1. gas-phase dissociative ionization e⁻ + MoO(NMe2) → MoO⁺ + NMe2 + 2 e⁻: PBE0-D3(BJ)//ωB97X-D3(BJ) (remark: not checked against measurements; a ground state's spin is unsure) reaction threshold energy from thermochemistry at 0 K 11.15 eV
2. gas-phase dissociative ionization e⁻ + WO2Me → W(O)Me + O⁺ + 2 e⁻: CCSD(T)//ωB97X-D3(BJ) (remark: not checked against measurements; a large triples correction) reaction threshold energy from thermochemistry at 0 K 20.96 eV
3. reaction WH2F4(g) + e⁻ → WHF4⁺(g) + H⁻(g) + e⁻: r²SCAN-D4//ωB97X-D3(BJ) (remark: not checked against measurements) reaction threshold energy from thermochemistry at 0 K 10.25 eV
4. gas-phase ion-pair formation e⁻ + Ni(OH)(acac) → Ni(acac)⁺ + OH⁻ + e⁻, acac: acetylacetonato: PBE0-D3(BJ)//ωB97X-D3(BJ) (remark: not checked against measurements) reaction threshold energy from thermochemistry at 0 K 9.08 eV
5. gas-phase ion-pair formation e⁻ + CoMe(CO)2 → CoMe(CO)⁻ + CO⁺ + e⁻: r²SCAN-D4//ωB97X-D3(BJ) (remark: not checked against measurements) reaction threshold energy from thermochemistry at 0 K 13.67 eV
6. electron-induced loss of a singly charged bromine cation from gas-phase MgBr(OH) leaving neutral Mg(OH) and 2 free electrons: CCSD(T)//ωB97X-D3(BJ) (remark: not checked against measurements) reaction threshold energy from thermochemistry at 0 K 15.85 eV
7. gas-phase dissociative electron attachment e⁻ + iPrNH2 → (CH3)2CNH2⁻ + H, parent molecule: isopropylamine: CCSD(T)//ωB97X-D3(BJ) (remark: not checked against measurements) reaction threshold energy from thermochemistry at 0 K 4.04 eV
8. gas-phase dissociative electron attachment e⁻ + GeMe2Br → GeMe2⁻ + Br: CCSD(T)//ωB97X-D3(BJ) (remark: not checked against measurements) reaction threshold energy from thermochemistry at 0 K 1.96 eV
9. gas-phase dissociative ionization e⁻ + Rh(OMe)3 → Rh(OMe)2 + OCH3⁺ (rearranged) + 2 e⁻: B2GP-PLYP-D3(BJ)//ωB97X-D3(BJ) (remark: not checked against measurements) reaction threshold energy from thermochemistry at 0 K 9.65 eV
10. gas-phase dissociative electron attachment e⁻ + B(allyl)Cl2 → B(allyl)Cl⁻ + Cl: B2GP-PLYP-D3(BJ)//ωB97X-D3(BJ) (remark: not checked against measurements) reaction threshold energy from thermochemistry at 0 K 3.05 eV
11. the gas-phase ion-pair formation e⁻ + Co(CO)2(NO)(PH3) → Co(CO)2(PH3)⁺ + NO⁻ + e⁻: B2GP-PLYP-D3(BJ)//ωB97X-D3(BJ) (remark: not checked against measurements) reaction threshold energy from thermochemistry at 0 K 8.13 eV
12. the gas-phase ion-pair formation e⁻ + Si(nPr)F3 → Si(nPr)F2⁺ + F⁻ + e⁻: B2GP-PLYP-D3(BJ)//ωB97X-D3(BJ) (remark: not checked against measurements) reaction threshold energy from thermochemistry at 0 K 10.82 eV